rev-vdW-DF2 gives the band of the symmetric Al-C stretch of CH3 bonded to Al (mixed with the rock of CH3 bonded to Al; one mode per cell) at the reacting site after the step Si-H* + AlMe3 → Si-AlMe2* + CH4 on Si(100)-(2×1)-H phase with all dimers doubly occupied as H–Si–Si–H (in-plane cell area of 1.2 nm²) (remark: not checked against measurements; the product may have lower forms) an infrared intensity (per cell, field normal to the surface) of 11 km/mol.

rev-vdW-DF2 predicts that the band of the antisymmetric deformation of SiH3 bonded to O (2 modes per cell) at the reacting site after the step O-H* + SiH3(NiPr2) → O-SiH3* + HNiPr2 on α-cristobalite SiO2(101) surface with 4.9 single silanol groups per nm² (in-plane cell area of 1.6 nm²) (remark: not checked against measurements; the product may have lower forms) has an infrared intensity (per cell, field normal to the surface) of 0.3 km/mol.